Calculated properties

* tetragonal WSi2 (tungsten disilicide) in I4/mmm, #139, Si on W's site paired with one W vacancy: r2SCAN meta-GGA (remark: this method missed its lab check on diffusion in compounds; a lower path may exist; may not be converged with the cell's size) activation energy of diffusion, formation plus migration (in the basal plane, stoichiometric crystal at 300 °C) 10.49 eV, activation energy of diffusion, formation plus migration (along c, stoichiometric crystal at 300 °C) 12.61 eV